At the hybrid DFT (HSE06) level, a Sb(Zr) center in ordered Hf0.5Zr0.5O2 (P21, #4) (ordered alloy) shows a closest antimony–oxygen distance, charge state +1 of 1.94 angstrom, an off-centre displacement of the Sb atom at charge +1 of 0.19 angstrom, a closest antimony–oxygen distance, charge state -1 of 2.09 angstrom and an off-centre displacement of the Sb atom at charge -1 of 0.17 angstrom.

According to B2GP-PLYP-D3(BJ)//ωB97X-D3(BJ), gaseous MoO2Cl2(NMe3) (name: dichlorodioxo(trimethylamine)molybdenum) (remark: not checked against measurements) has an adiabatic ionization energy (AIE) with the cation as a loose complex of fragments of 8.32 eV, an electron affinity at the fixed neutral geometry of 1.33 eV, an EA_ad of 1.97 eV and a vertical detachment energy (VDE) of the anion of 2.15 eV.

At the transition-state theory on rev-vdW-DF2//r2SCAN+rVV10 level, bis(ethylbenzene)molybdenum adsorbed on a full inhibitor layer of acetylacetone (enol) (bound by Hacac → C5H7O2* + ½ H2; 3.4 per nm²), less one molecule per cell, on clean TiN(100) (surface cell area 1.78 nm²) (remark: not checked against measurements; its electronic state is in doubt; with estimated vibrations) shows a log10 of the first-order rate constant for molecular desorption in s⁻¹ at 150 °C of 12.4.

According to TASK, phosphorus on the indium site near the Al2O3/InP(001) interface (In-terminated InP) (0.9 Å into the InP from interface 1, the upper cation-terminated (001) face of InP against Al2O3, at a site bonded to 3 O + 2 P) (remark: one site in one model; the same calculation in HSE06 missed its lab check) has an energy of the 0/-1 transition level relative to the valence-band edge of InP of 1.12 eV.

According to DD-RSH-CAM, a Si(Pb) center in tetragonal PTO (P4mm, #99) (remark: a lower state may be missing) has a lowest stable charge state q of 0.00 e.

At the PW6B95-D3(BJ)//ωB97X-D3(BJ) level, the protolytic ligand substitution of ScCl3(g) with HN(CH3)2(g) that produces Sc(N(CH3)2)Cl2(g) and releases HCl(g) (remark: the same calculation in ωB97M-V missed its lab check on transition metals' reaction enthalpies) shows a H(products) − H(reactants) at 298 K of 79.4 kJ/mol.

According to ωB97M-V/SMD//B3LYP-D4 with 12 explicit outer waters, [Ni(C6H4N3)(H2O)5]+ in water (octahedral, triplet, ligand bound by 1 ring N; ligand, in any protonation state: benzotriazole) has a Σq_IAO(outer H2O) of 0.27 e.

At the RPBE//rev-vdW-DF2 level, HCN* → CH* + N* on Al/Co-terminated CoAl(110) (remark: not checked against measurements) shows a reaction energy with each species adsorbed separately of 0.13 eV.